Calculated properties

transition-state theory on HSE06-D3(BJ)//r²SCAN+rVV10 run on clean Si(001)-2×1, strained by −1.5% in its plane, reaction Si2H6(g) → Si2H5* + H* (dissociative adsorption) at the two atoms of one dimer (bare Si and bare Si), 2.29 nm² cell (remark: r2SCAN+rVV10 missed its lab check on barriers) finished: log10 of the rate constant in s⁻¹ from the adsorbed state at 1000 °C = 10.6